formula, space group, method, rigidity modulus [GPa], elastic modulus [GPa], Poisson's ratio (μ), calculated density [g/cc], incompressibility K [GPa], universal elastic anisotropy (A_U)
Zr2Y3Sb3, P6_3/mcm, r²SCAN+rVV10, 52.8, 132, 0.25, 6.76, 88.7, 0.27
Ni2Y2Ge, C2/c, DFT (r2SCAN), 38.5, 103, 0.33, 6.74, 102, 0.29